Computed values

Formula; Space group; Case; Method; Enthalpy of formation [eV atom⁻¹]
SrBiO₃; #14; -; HSE06; -1.79
Mg₃Al₄N₆; #164; -; r2SCAN; -1.17
Ac2Ge2O7; Fd-3m; -; r2SCAN; -2.55
LiCo(PO₄)F; #2; -; r²SCAN+U; -2.24
Tl3AsS3; P213; -; r²SCAN+rVV10; -0.39
TiPtSi; #62; no spin; HSE06; -1.12
GdTaO₃; #4; -; r2SCAN; -3.23
C₁₀H₈B₂F₂; #2; -; r²SCAN+D4; -0.23
In₃O; #164; -; r2SCAN; -0.74
V₅Ga₂C₃; #166; -; r2SCAN; -0.60
CsNi₂P₂; #139; -; r2SCAN; -0.58
Y₃CNS; #156; -; HSE06; -1.52
Ba₃Gd₂W₂O₁₂; #224; -; HSE06; -2.88
Mg₂Cu₃Zn; #166; -; r2SCAN; -0.18
Sr3AgHClF3; Imm2; -; r2SCAN; -2.65
(Se₄)(SO₃F)₂; #12; -; HSE06+D3; -1.00